DFT-HSE06 predicts that ClN<sub>2</sub>Na<sub>2</sub> in C2/m has a V/N of 17.2 A^3/atom.
DFT-HSE06 predicts that SrMg2Sb2 in I4/mmm (remark: doubtful: two programs disagree under PBEsol) has a cell length c of 14.57 Å.
HISS+SOC predicts that CsH<sub>6</sub>RbSi in F-43m has a theoretical VBM–CBM gap of 3.74 eV.
r2SCAN+D3(BJ) gives solid hydrogen peroxide (HO) (+2.4% biaxial strain parallel to (110), zero out-of-plane strain) (remark: without LO-TO splitting) a highest optical phonon frequency at Γ of 3381 1/cm.
DFT-PBEsol predicts that titanium cobalt phosphide (TiCo<sub>2</sub>P<sub>2</sub>) in P-3m1 has a lowest zone-center optical phonon frequency (negative if imaginary) of 180.9 1/cm, a phonon-limited basal-plane resistivity at 300 K of 32.95 μΩ-cm, a ρ<sub>ph</sub>(300 K) along c of 25.48 μΩ-cm, an electron-phonon coupling constant λ of 0.417 and a conduction-electron mean free path at 300 K of 4.225 nm.
DFT-PBEsol predicts that the Hf-Mn-Ru compound HfMnRu<sub>2</sub> in P4/mmm (lattice fixed to that of NbMnRu<sub>2</sub>) has a lowest zone-center optical phonon frequency (negative if imaginary) of 130.3 1/cm.
PET-OMat-S (machine-learned potential) gives Cu3Ti in Fm-3m a G<sub>H</sub> of 37.76 GPa, a polycrystalline Young's modulus (Hill) of 103.8 GPa, an elastic tensor component C<sub>11</sub> of 149.2 GPa, an elastic tensor component C<sub>12</sub> of 131.5 GPa, an elastic tensor component C<sub>44</sub> of 87.99 GPa and a Poisson's ratio (Voigt–Reuss–Hill average) of 0.374.
r2SCAN+SOC gives the Ta-Ru-Al compound TaRu<sub>3</sub>Al<sub>2</sub> in Cmmm an E<sub>f</sub> of -0.77 eV/atom.
DFT-r2SCAN predicts that zinc-blende CGe has a Tr(κ<sub>L</sub>)/3 at 300 K of 277.4 W/(m·K) and an average lattice thermal conductivity of the isotopically pure crystal at 300 K of 1118 W/(m·K).
DFT-HSE06 gives InGa2N2Sb in P1 a density of states N(E) averaged over approximately E<sub>F</sub> ± 0.4 eV of 0.142 states/eV per atom.
DFT-HSE06 gives the Co-In compound Co<sub>2</sub>In<sub>3</sub> in P-3m1 (remark: doubtful) a lowest zone-center optical phonon frequency (negative if imaginary) of 82.94 1/cm.
DFT (LDA) predicts that MgVFe4 in F-43m (remark: doubtful) has a density of states N(E) averaged over approximately E<sub>F</sub> ± 0.2 eV of 0.897 states/eV per atom, a spin polarization near the Fermi level of -8.99 % and a maximum site-projected spin moment of 1.795 μ_B.
DFT-PBEsol predicts that the Nb-Au compound NbAu<sub>4</sub> in C2/m has a V/N of 17.0 A^3/atom.
PET-OMAD-S (machine-learned potential) gives AsIn<sub>6</sub>N<sub>4</sub>P in P3m1 an elastic tensor component C<sub>44</sub> of 30.10 GPa, a Poisson's ratio (Voigt–Reuss–Hill average) of 0.346, an estimated Vickers hardness (empirical correlation) of 4.809 GPa, a longitudinal sound velocity v<sub>l</sub> (polycrystalline) of 4.641 km/s, an isotropic aggregate V<sub>S</sub> of 2.254 km/s and a θ<sub>D</sub>^el of 283.6 K.
BEEF-vdW gives the Ti-Ru-Ir compound Ti<sub>2</sub>Ru<sub>5</sub>Ir in Amm2 a density of states N(E) averaged over approximately E<sub>F</sub> ± 0.2 eV of 1.176 states/eV per atom.
optB88-vdW predicts that the Sr-Pt-Bi compound SrPtBi<sub>2</sub> in Cmmm has a density of states N(E) averaged over approximately E<sub>F</sub> ± 0.2 eV of 0.241 states/eV per atom.